Calculated properties

compound, space group, case, method, remark, result
monoclinic HfO2, P21/c, "F on O's site next to interstitial H, on the O site with 3 Hf neighbours at a mean 2.08 Å, net spin 1 μB at charge +1 and 0 μB at charge 0, in a metastable form at charge 0", DFT-r2SCAN, one charge is never the lowest (negative U); such values missed their lab check, "relaxation energy in charge state +1, from the equilibrium geometry of charge state 0 0.52 eV"
beta-Si3N4, -, "silver substitutional on silicon, total spin moment of 1 μB in the -2 charge state and 0 μB in the -3 charge state", HISS, such values missed their lab check, "relaxation energy in charge state -2, from the equilibrium geometry of charge state -3 0.71 eV; S_HR in charge state -2, from the geometry of charge state -3 12; effective phonon energy ħΩ in charge state -2, along the -2/-3 configuration coordinate 50 meV; relaxation energy in charge state -3, from the equilibrium geometry of charge state -2 0.69 eV; S_HR in charge state -3, from the geometry of charge state -2 12; effective phonon energy ħΩ in charge state -3, along the -2/-3 configuration coordinate 46 meV"